First-principles data

| formula | symmetry | method | remark | E_form [eV/atom] |
|---|---|---|---|---|
| lithium orthoantimonate | I4/mmm | LDA | doubtful: it includes the strain energy of another functional's geometry | -2.09 |
| ZrSO | Pnma | r2SCAN+D3(BJ) | - | -2.76 |
| Ni14CoPt | Amm2 | MACE-MPA-0 (machine-learned potential) | - | 0.00 |
| ordered Ga0.5Al0.375In0.125As0.75Sb0.25 | Cm | GGA-PBEsol | - | -0.25 |